r2SCAN run on Ta in Im-3m, under a constant hydrostatic pressure of 4 GPa, in tension along [111], other stresses relaxed, stress and strain counted from the hydrostatic state (remark: the structure may change to another form before the highest stress) finished: spacing of the Ta-Ta neighbours stretched most by the load at 9.4% strain in tension = 3.109 Å, spacing of the Ta-Ta neighbours stretched most by the load at 10% strain in tension = 3.126 Å, spacing of the Ta-Ta neighbours stretched most by the load at 12.5% strain in tension = 3.197 Å, spacing of the Ta-Ta neighbours stretched most by the load at 15% strain in tension = 3.269 Å, spacing of the Ta-Ta neighbours stretched most by the load at 17.5% strain in tension = 3.340 Å, spacing of the Ta-Ta neighbours stretched most by the load at 20% strain in tension = 3.411 Å